Calculated properties

Ti₄In₂CN (P3̄m1) by PET-OMat-S (machine-learned potential) → E_form -0.91 eV atom⁻¹
Ni₄GePt (P6̄m2) by rSCAN (remark: doubtful: it includes the strain energy of another functional's geometry) → E_form -0.05 eV atom⁻¹
ordered KCd₀.₅Zn₀.₅As (P6̄m2) by DFT-r2SCAN → E_form -0.54 eV atom⁻¹
Ni₃Cu₃Sn₂ (R3̄m) by DFT-PBE → E_form -0.06 eV atom⁻¹
LiPt₇ (Fm3̄m) by DFT-PBEsol → E_form -0.25 eV atom⁻¹
Cr₄GaTlC₂ (P6̄m2) by RPBE (remark: doubtful: it includes the strain energy of another functional's geometry) → E_form 0.11 eV atom⁻¹
W₃ZrS₄Te₄ (P3m1) by DFT (LDA) (remark: doubtful: it includes the strain energy of another functional's geometry) → E_form -0.67 eV atom⁻¹
ordered Hf₀.₅Zr₀.₅I₄ (P2) by DFT-PBE (remark: doubtful: it includes the strain energy of another functional's geometry) → E_form -1.06 eV atom⁻¹
Pb2ZrTiO6 (P4/mmm) by DFT-r2SCAN → E_form -2.57 eV atom⁻¹
SrCa₂V₂O₇ (Cmcm) by PBE+U → E_form -3.00 eV atom⁻¹
CuCoNi (I4mm) by SevenNet-l3i5 (machine-learned potential) → E_form 0.03 eV atom⁻¹
Pd₂Ni₅Au₃B₂ (F4̄3m) by DFT-PBE → E_form 0.11 eV atom⁻¹